Compound & Space group & Method & Result \\
\hline
CsCoH₃ & P6₃/mmc & r²SCAN & magnetic moment per atom 0.2 Bohr magnetons per atom \\
CsInSnS₄ & P1̄ & GGA-PBE & cell volume per atom 30 Å³/atom \\
CsRbAu2 & Fm-3m & r2SCAN+rVV10 & cell volume per atom 35 Å³/atom \\
Li2MgPb & Fm-3m & r2SCAN+rVV10 & crystallographic density D_x 5.33 g cm⁻³; E_coh per atom 2.34 eV atom⁻¹; density of states at the Fermi level 0.213 per eV per atom \\